Computed values

Crystal; Symmetry; Case; Functional; Remark; Result
the reaction CH3COH* → CH3CO* + H* on Rh(111); -; -; r2SCAN+rVV10//rev-vdW-DF2; "not checked against measurements; the slab's lower magnetic state isn't used"; ΔEr (each adsorbed species calculated separately) -0.71 eV
amorphous InGaZnO4 with a surface OH density of 6.9 nm⁻²; -; "F atom (bonded to Ga of the surface; accepting an H bond from O) of reacted NF3 (split into FNO (with O from the slab, with no bond to the surface), F (on Ga and Zn) and F (on Ga)), coverage 0.86 per nm²"; HSE06 ΔSCF on r2SCAN+rVV10 geometries; "not checked against measurements; one small patch, and a learned potential made the glass; the surface is metastable, as it has a lower form; other products may be lower"; F 1s binding energy shift relative to F bonded to N in gas-phase NF3 -5.69 eV
B-Ta2O5; C2/c, #15; Ti interstitial; r2SCAN with HSE06 band edges; "a lower state may be missing; less sure for a partly filled d or f shell; the host's gap is unsure"; "ε(4+/3+) − Ev 3.43 eV; Ec − ε(4+/3+) 1.31 eV"
Mn–Te pair (neutral atoms, isolated); -; lowest electronic state found, spin-unrestricted; scalar-relativistic Hartree-Fock; unlike r2SCAN's; "2M_S at R = 0.35 Å 3; 2M_S at R = 0.8 Å 3; 2M_S at R = 1 Å 1; 2M_S at R = 1.2 Å 5"
gas-phase reaction Ta(NtBu)Et3 → Ta(NtBu)Et2 + Et; -; -; ωB97M(2)//PBE0-D3(BJ); -; bond dissociation enthalpy at 298 K 313.0 kJ/mol
decomposition CH3Cl* → CH3* + Cl* over Si-terminated PtSi(011), indexed with b < a < c; -; -; RPBE//rev-vdW-DF2; not checked against measurements; ΔEr (each adsorbed species calculated separately) -2.67 eV
ordered Hf0.5Zr0.5O2; Pc, #7; Ar interstitial, an ordered alloy, in the lowest form on its migration path; HSE; "depends on the cell's size; a rival form or path lies close; not checked against measurements"; "lowest eigenvalue of the elastic dipole tensor in charge state 0 (positive for lattice expansion) 16.6 eV; intermediate principal elastic dipole component, charge 0 (sign convention: positive = expansive) 24.0 eV; largest eigenvalue of the defect force-dipole tensor at charge 0 (positive when the defect expands the lattice) 34.9 eV"
HfNi2Sb; P6_3/mmc, #194; r2SCAN structure; HSE06 + Boltzmann transport with a constant relaxation time; "the same calculation in r2SCAN missed its lab check on Hall coefficients for a constant mean free path; so anisotropic that a polycrystal's value can lie far from the mean"; "low-field Hall coefficient R0 for H ∥ a at T = 295 K 3.95 ×10⁻¹⁰ m³/C; low-field ordinary Hall coeff. (295 K, B ∥ c, n-type negative) 7.33 ×10⁻¹⁰ m³/C; ordinary RH at 295 K (low-field limit, directional average, negative if electron-like) 5.07 ×10⁻¹⁰ m³/C"
one antimony atom on an unsupported, defect-free monolayer of 1T-TiS2; -; where it lands; r2SCAN+rVV10; this method missed its lab check; atom-to-midplane distance of the sheet 2.96 Å
bare wurtzite ZnO(10-10); -; ordered monolayer of the phosphonic acid C8H19O3P (R-PO(OH)2 → RPO3H* + H*, R = octyl, H* on a surface anion), 2.98 molecules per nm², 1 per cell; rev-vdW-DF2; "this kind of calculation missed its lab check; such changes were mostly too negative"; coating-induced work function change Δφ from the vacuum level shift under flat-band conditions -0.61 eV
gaseous Ge(GeH3)Cl3; -; name: trichloro(germyl)germane; ωB97M-V without VV10//ωB97X-D3(BJ); not checked against measurements; static electronic polarizability (αxx + αyy + αzz)/3 15.9 Å3
wz-GaN with a cation-site Y concentration of 16.7%; -; (0001) film at +2% biaxial strain, one quasi-random Ga40Y8N48 cell, single domain; r²SCAN; the same calculation in r2SCAN+rVV10 missed its lab check; piezoelectric charge constant d33,f of a clamped film, perpendicular to the film plane 6.54 pm/V
pristine monoclinic ZrO2(-111); -; "S atom (bonded to H and C, and to Zr of the surface; donating an H bond to O) of intact adsorbed EtSH, coverage 0.75 per nm²"; r2SCAN ΔSCF on r2SCAN+rVV10 geometries; its lab check passed, but had no case like this; S 2p3/2 binding energy (referenced to the vacuum level of the adsorbate-free surface, calibrated to one measured line) 168.30 eV
cyclo-CH2CH2CH2CH2CH2CH2 adsorbed on Ru(0001); -; -; detailed balance with unit sticking on r2SCAN+rVV10//rev-vdW-DF2; the same calculation in rev-vdW-DF2 missed its lab check on binding energies; "log10 k_des(200 °C) in s⁻¹ 5.7; log10 k_des(300 °C) in s⁻¹ 7.4; log10 k_des(400 °C) in s⁻¹ 8.5"
the gas-phase dissociative electron attachment e⁻ + Sn(OEt) → Sn + OEt⁻; -; -; ωB97M-V//ωB97X-D3(BJ); "not checked against measurements; an atom's spin-orbit lowering may be too small"; thermochemical threshold at 0 K 1.53 eV
gas-phase dissociation Zr(OMe)3 → Zr(OMe)2 + OCH3; -; -; CCSD(T)//ωB97X-D3(BJ); "not checked against measurements; a ground state's spin is unsure"; bond dissociation energy D_0 5.23 eV